Calculated properties

| formula | space group | case | theory | remark | result |
|---|---|---|---|---|---|
| monoclinic CaLaLiS3 | No. 12 | - | HSE06 | - | theoretical E_g^dir 2.788 eV |
| cubic WMnNiAl | No. 216 | +4.5% shear strain between [001] and [110] | HSE06 | - | minimum optical phonon frequency ω_min at the Γ point (imaginary modes negative) 157.3 1/cm |
| Co2NiRu5 | I4/mmm | - | r2SCAN | - | minimum optical phonon frequency ω_min at the Γ point (imaginary modes negative) 125.4 1/cm |
| monoclinic Rb2TlGaSe6 | No. 8 | - | PBEsol | - | theoretical electronic band gap 0.00 eV |
| hexagonal Cd2CoSn | No. 194 | - | LDA | doubtful: it includes the strain energy of another functional's geometry | formation enthalpy 0.11 eV per atom |
| MoO3-II | No. 11 | +4.5% biaxial strain in the (001) plane, other dimensions held | r²SCAN+rVV10 | - | average nearest-neighbor distance ⟨d_NN⟩ 1.767 Å; shortest O–neighbor distance in the first coordination shell 1.672 Å; longest O bond length in the first coordination shell 2.003 Å |
| rhombohedral SrBaNBr | No. 166 | - | PBEsol | - | incompressibility 46 GPa |
| Na2AgNbO4 | I-42m | - | MACE-MPA-0 (machine-learned potential) | - | VRH shear modulus G 14.31 GPa; polycrystalline Young's modulus (Hill) 38.94 GPa; elastic constant C11 57.83 GPa; elastic constant C12 44.25 GPa; elastic constant C13 37.72 GPa; elastic constant C33 62.82 GPa |